First-principles data

[r2SCAN+SOC] Ti2Ir2In (space group P4/mbm, #127), point defect Vac(Ti)^0, 30-atom cell, from the pure elements (remark: doubtful: it includes the strain energy of another functional's geometry): energy of formation = 3.83 eV
[r²SCAN] Ba3AgSb2O9 (space group P-3m1, #164), point defect H(i)^0, 45-atom cell, from the pure elements (remark: doubtful: a missing or small moment may come from starting with too little spin, or none): energy of formation = -1.01 eV
[r2SCAN+SOC] Rb2NbCl6 (space group Fm-3m, #225), point defect He(i)^0, 36-atom cell, from the pure elements (remark: doubtful: it includes the strain energy of another functional's geometry): energy of formation = 0.31 eV
[PBEsol] LaCoC (space group P42/mmc), neutral Co vacancy, 24-atom cell, from the pure elements: energy of formation = 2.31 eV
[HSE06] CaAlSiN3 (space group P21, #4), point defect Vac(Si)^0, 36-atom cell, from the pure elements: energy of formation = 11.98 eV
[PBEsol] TiNb3 (space group Fm-3m, #225), point defect Ti(Nb)^0 (next to 8 Nb), 32-atom cell, Ti-rich: energy of formation = 0.15 eV
[PBEsol] Pd8As2P (space group P-1, #2), point defect Vac(Pd)^0 (11-fold site), 33-atom cell, from the pure elements: energy of formation = 0.46 eV
[PET-OMAD-S (machine-learned potential)] SrPb2O2Cl2 (space group C2/m, #12), point defect Li(i)^0, 28-atom cell, from the pure elements (remark: doubtful: it includes the strain energy of another functional's geometry): energy of formation = -0.83 eV
[LDA] ScPt2Zn3 (space group P6/mmm, #191), point defect Vac(Zn)^0, 36-atom cell, from the pure elements (remark: doubtful: it includes the strain energy of another functional's geometry): energy of formation = 1.78 eV
[r²SCAN] CsLaCdTe3 (space group Cmcm, #63), point defect La(Cd)^0, 36-atom cell, from the pure elements: energy of formation = -0.62 eV
[r²SCAN] NbWTi2C4 (space group R-3m, #166), point defect W(Nb)^0, 32-atom cell, from the pure elements: energy of formation = 1.33 eV
[rev-vdW-DF2] CuMnTe2 (space group P-4m2), neutral Cu interstitial, 32-atom cell, from the pure elements (remark: doubtful: it includes the strain energy of another functional's geometry): energy of formation = -0.04 eV